HSE06 run on LaAl₂Sb (space group P4/mmm) finished: computed band gap Eg = 0.00 eV
r²SCAN run on Hf₂Ti₂O (space group P4/mmm) finished: lowest ω_opt(Γ) (< 0 if imaginary) = 131.4 cm-1
GGA-PBEsol run on K₂TeCl₄ (space group I4/mmm) finished: stiffness matrix element C13 = 4.80 GPa, stiffness matrix element C33 = 19.60 GPa, stiffness matrix element C44 = 4.49 GPa, ν_VRH = 0.274, polycrystalline P-wave velocity = 2.765 km/s, isotropic aggregate VS = 1.543 km/s
r²SCAN run on Ba2Ni3S5 (space group Cmmm) finished: net spin moment = 0.31 Bohr magnetons per atom
r²SCAN run on ordered In₀.₅Ga₀.₂₅Al₀.₂₅P (space group Pmm2) finished: ρ = 4.070 g/cm3, mean nearest-neighbour distance = 2.442 Å, lattice constant a = 4.010 Å, lattice constant b = 4.015 Å, unit-cell parameter c = 11.41 Å, mean bond length between the P site and its 4 nearest neighbours = 2.463 Å
PBEsol+SOC run on ZrCuAl (space group Imma) (remark: doubtful: a missing or small moment may come from starting with too little spin, or none) finished: mean density of states in a window of roughly ±0.4 eV centred on EF = 0.965 states/eV per atom, highest spin moment of any atom = 0.000 μB
r²SCAN run on MgNb₂Ni₃ (space group P4/mmm) finished: ρ = 7.693 g/cm3, mean nearest-neighbour distance = 2.659 Å, lattice constant a = 2.765 Å, unit-cell parameter c = 10.90 Å, mean bond length between the Ni site and its 12 nearest neighbours = 2.701 Å
LDA run on CsNa₂SbO₄ (space group I4̄2m) finished: formation energy = -1.83 eV/atom
GGA-PBEsol run on monoclinic BaBiO₃ (space group C2/m) finished: mean density of states in a window of roughly ±0.2 eV centred on EF = 0.061 states/eV per atom
LDA run on Sc₂Nb₂O₇ (space group C2/m) finished: computed band gap Eg = 0.00 eV
PBEsol+D3(BJ) run on Be4CdZn3Te8 (space group P3m1) finished: hole eff. mass (directional harmonic avg.) = 0.404 mₑ
r²SCAN run on AgAlO₂ (space group P3m1) finished: formation energy = -2.12 eV/atom